{"compound": "LuRuAl", "space_group": "Cmcm", "method": "r2SCAN", "computed band gap [eV]": 0.00}